compound & space group & system & method & remark & f$_{res}$,min from the phonon scattering phase shifts, sharp or broad resonance [THz] \\
\hline
cubic boron monophosphide & - & antimony substituting for phosphorus (Sb$_\text{P}$), neutral charge state & PBEsol (partly with r2SCAN force constants) + T-matrix & not checked against measurements & 4.4 \\
alpha-Al2O3 & R-3c & interstitial Li, charge +1 & HSE06 (partly with r2SCAN force constants) + T-matrix & not checked against measurements; the defect's scattering is probably a little low; a charged defect's resonance can depend on the cell's size & 11 \\
wurtzite gallium mononitride & P6$_{3}$mc, #186 & erbium substituting for gallium (Er$_\text{Ga}$), neutral charge state & r2SCAN + T-matrix & not checked against measurements & 2.6 \\
β-trisilicon tetranitride & - & hafnium substituting for silicon (Hf$_\text{Si}$), neutral charge state & HSE06 (partly with r2SCAN force constants) + T-matrix & not checked against measurements; this method makes the pure crystal's conductivity far too high & 2.8 \\
periclase (magnesium monoxide) & - & phosphorus substituting for oxygen (P$_\text{O}$), charge-neutral, 1 unpaired spin & HSE06 (partly with r2SCAN force constants) + T-matrix & not checked against measurements; leaves out scattering by the defect's spin or reorientation; the change in the bonds probably reaches beyond the atoms calculated & 5.8 \\
zincblende gallium monoarsenide & - & oxygen substituting for arsenic (O$_\text{As}$), net charge +1 e & HSE06 (partly with r2SCAN force constants) + T-matrix & not checked against measurements; the defect's scattering is probably a little low; a charged defect's resonance can depend on the cell's size & 3.6 \\
4H-carborundum & - & palladium substituting for silicon (Pd$_\text{Si}$), 4H, Si(h) site, charge state -1, 3 unpaired electrons & r2SCAN + T-matrix & not checked against measurements; the defect's scattering is probably a little low; a charged defect's resonance can depend on the cell's size; leaves out scattering by the defect's spin or reorientation & 4.0 \\
ZnInGaO4 & R3m & P on O's site, ordered model, (3 Ga + 1 Zn)-coordinated O site, charge +1, P relaxed off the site & HSE06 (partly with r2SCAN force constants) + T-matrix & not checked against measurements; the defect's scattering is probably a little low; a charged defect's resonance can depend on the cell's size; the real, disordered material conducts heat much less well & 2.2 \\
diamond cubic elemental silicon & Fd$\bar{3}$m, #227 & substitutional silver (Ag$_\text{Si}$), net charge +1 e & HSE06 (partly with r2SCAN force constants) + T-matrix & not checked against measurements; rough, as its electronic state depends on the k-points; rough, as an atom is too loosely held to be harmonic; the force constants are rough & 1.3 \\
α-Ga2O3 & R-3c & C on O's site, charge +4, C relaxed off the site, like an interstitial beside a vacancy & r2SCAN + T-matrix & not checked against measurements; the defect's scattering is probably a little low; a charged defect's resonance can depend on the cell's size & 2.2 \\
cubic diindium trioxide & - & boron substituting for indium (B$_\text{In}$), In site of C2 symmetry, charge state +3, 1 unpaired electrons, B displaced off the site & r2SCAN + T-matrix & not checked against measurements; the defect's scattering is probably a little low; a charged defect's resonance can depend on the cell's size; leaves out scattering by the defect's spin or reorientation & 2.9 \\
zincblende boron monoarsenide & - & antimony substituting for boron (Sb$_\text{B}$), neutral charge state & HSE06 (partly with r2SCAN force constants) + T-matrix & not checked against measurements; rough, as its electronic state depends on the k-points; rough, as an atom is too loosely held to be harmonic; the force constants are rough & 1.2 \\
baddeleyite-type hafnium(IV) oxide & - & carbon substituting for oxygen (C$_\text{O}$), net defect charge +4, carbon displaced on relaxation to a quasi-interstitial position by the empty threefold oxygen site & HSE06 (partly with r2SCAN force constants) + T-matrix & not checked against measurements; the defect's scattering is probably a little low; a charged defect's resonance can depend on the cell's size; the host's anharmonic force constants fit less well than usual & 3.1 \\
w-aluminium nitride & - & interstitial arsenic (As$_\text{i}$), charge-neutral, 1 unpaired spin & HSE06 (partly with r2SCAN force constants) + T-matrix & not checked against measurements; leaves out scattering by the defect's spin or reorientation & 3.4 \\
cubic indium monoarsenide & F$\bar{4}$3m, #216 & chromium substituting for indium (Cr$_\text{In}$), q = +1, spin state 2S = 2 & r2SCAN + T-matrix & not checked against measurements; the defect's scattering is probably a little low; a charged defect's resonance can depend on the cell's size; leaves out scattering by the defect's spin or reorientation; the host's gap nearly or wholly closes in this functional & 2.3 \\
zincblende boron nitride & - & carbon substituting for boron (C$_\text{B}$), charge-neutral, 1 unpaired spin & PBEsol (partly with r2SCAN force constants) + T-matrix & not checked against measurements; leaves out scattering by the defect's spin or reorientation & 22 \\
rutile tin(IV) oxide & - & molybdenum substituting for tin (Mo$_\text{Sn}$), net charge +2 e & PBEsol (partly with r2SCAN force constants) + T-matrix & not checked against measurements; the defect's scattering is probably a little low; a charged defect's resonance can depend on the cell's size; the change in the bonds probably reaches beyond the atoms calculated & 1.9 \\
bromellite (beryllium monoxide) & - & interstitial boron (B$_\text{i}$), net charge +3 e & r2SCAN + T-matrix & not checked against measurements; the defect's scattering is probably a little low; a charged defect's resonance can depend on the cell's size & 4.7 \\